Calculated properties

Within r²SCAN+rVV10, Pa-3 MgSe2(110) on P42/nmc HfO2(100) is found to have a work of separation of 1.07 J/m², a closest atomic contact across the interface of 1.98 angstrom and a dipole potential step across the interface of 1.63 eV.

Within r²SCAN+rVV10, Hf5Te4(110) (I4/m) on an InGaSb2(100) (P-4m2) [zincblende (110)] substrate (remark: this method failed a lab check: work of separation) is found to have a work of separation of 0.661 J/m².

HfGeO4(001) (I41/a) on a MgCN2(01-12) (R-3m) substrate was studied in r²SCAN+rVV10, where its work of separation equals 0.685 J/m², its closest atomic contact across the interface equals 2.07 angstrom and its dipole potential step across the interface equals 0.638 eV.

Within r²SCAN+rVV10, TiB(001) (Pnma) on a Ca4Al6O13(100) (I-43m) substrate (remark: this method failed a lab check: work of separation) is found to have a work of separation of 1.91 J/m².

Within r²SCAN+rVV10, Ag(111) bonded to Zr-terminated 211 MAX-type Zr2SnC(0001) is found to have a work of separation of 2.94 J/m², a min(W_sep, 2γ_metal) of 2.48 J/m², an equilibrium contact angle of 0 degrees and an equilibrium interface separation d_eq of 2.53 angstrom.

Cmc21 WP2(021) on Fm-3m Ag(111) was studied in r²SCAN+rVV10, where its work of separation equals 1.63 J/m², its closest atomic contact across the interface equals 2.41 angstrom and its ΔΦ (WP2 relative to Ag) equals 0.906 eV.

Within r²SCAN+rVV10, TiSe2(0001) (P-3m1) on a NaI(100) (Fm-3m) substrate (remark: this method failed a lab check: work of separation) is found to have a work of separation of 0.222 J/m².

Within r²SCAN+rVV10, Ho2O3(100) (Ia-3) on a RbHgF3(100) (Pm-3m) substrate is found to have a work of separation of 2.25 J/m², a closest atomic contact across the interface of 1.98 angstrom and a dipole potential step across the interface of -1.04 eV.

Ni3S2(10-11) (R32) on an InP(110) (F-43m) substrate was studied in r²SCAN+rVV10 (remark: this method failed a lab check: work of separation), where its work of separation equals 0.990 J/m².

Within r²SCAN+rVV10, Pd(110) (Fm-3m) on a La2O3(110) (Ia-3) substrate, lattice match 2 (remark: this method failed a lab check: work of separation) is found to have a work of separation of 1.79 J/m².

As2Te3(100) (C2/m) on an Ag2BaGeS4(110) (I-42m) substrate was studied in r²SCAN+rVV10, where its work of separation equals 0.458 J/m², its closest atomic contact across the interface equals 2.73 angstrom and its dipole potential step across the interface equals -0.392 eV.

Within r²SCAN+rVV10, ZnS(10-10) (P63mc) [4H polytype] on a SrH2(001) (Pnma) substrate is found to have a work of separation of 1.13 J/m², a closest atomic contact across the interface of 1.66 angstrom and a dipole potential step across the interface of 2.60 eV.

Within r²SCAN+rVV10, SrSnO3(001) (Pnma) on a Pb2O3(100) (P21/c) substrate is found to have a work of separation of 0.898 J/m², a closest atomic contact across the interface of 2.48 angstrom and a dipole potential step across the interface of -0.162 eV.

Li(111) (Im-3m) on a FeAl3Si2(001) (Pbcn) substrate, lattice match 4 was studied in r²SCAN+rVV10, where its work of separation equals 2.23 J/m², its closest atomic contact across the interface equals 2.50 angstrom and its ΔΦ (Li relative to FeAl3Si2) equals -1.83 eV.

Im-3m Nb(100) on Fd-3m Y2Ti2O7(100) was studied in r²SCAN+rVV10 (remark: this method failed a lab check: work of separation), where its work of separation equals 1.77 J/m².

Within r²SCAN+rVV10, BeS(110) (F-43m) on a KBr(100) (Fm-3m) substrate is found to have a work of separation of 0.240 J/m², a closest atomic contact across the interface of 2.33 angstrom and a dipole potential step across the interface of 1.34 eV.

Ni(111) bonded to bixbyite-type Y2O3(110) was studied in r²SCAN+rVV10 (remark: this method failed a lab check: a work of adhesion's change between two substrates), where its work of separation equals 1.53 J/m², its min(W_sep, 2γ_metal) equals 1.53 J/m² and its equilibrium contact angle equals 112 degrees.

Within r²SCAN+rVV10, MoSi2(101) (I4/mmm) on an YCo5(11-21) (P6/mmm) substrate is found to have a work of separation of 3.92 J/m², a closest atomic contact across the interface of 2.24 angstrom and a ΔΦ (MoSi2 relative to YCo5) of 1.05 eV.

Within r²SCAN+rVV10, SrTiN2(001) (P4/nmm) on a Sr2TiO4(001) (I4/mmm) substrate is found to have a work of separation of 1.82 J/m², a closest atomic contact across the interface of 2.42 angstrom and a dipole potential step across the interface of 0.233 eV.

Within r²SCAN+rVV10, Fm-3m Ag(100) on Pm-3m SrZrO3(100) (remark: this method failed a lab check: work of separation) is found to have a work of separation of 1.08 J/m².

BaAu2O4(100) (I41/a) on a CdO(100) (Fm-3m) substrate was studied in r²SCAN+rVV10, where its work of separation equals 1.11 J/m² and its closest atomic contact across the interface equals 2.03 angstrom.

Within r²SCAN+rVV10, AgGaTe2(101) (I-42d) on a CaSnF6(01-12) (R-3) substrate is found to have a work of separation of 0.311 J/m², a closest atomic contact across the interface of 2.05 angstrom and a dipole potential step across the interface of -0.493 eV.

BeTe(110) (F-43m) on a Si(110) (Fd-3m) substrate, lattice match 3 was studied in r²SCAN+rVV10, where its work of separation equals 1.31 J/m², its closest atomic contact across the interface equals 2.23 angstrom and its dipole potential step across the interface equals -0.566 eV.

NbPd3(001) (I4/mmm) on a HfW2(100) (Fd-3m) substrate was studied in r²SCAN+rVV10, where its work of separation equals 5.51 J/m², its closest atomic contact across the interface equals 2.61 angstrom and its ΔΦ (NbPd3 relative to HfW2) equals 0.604 eV.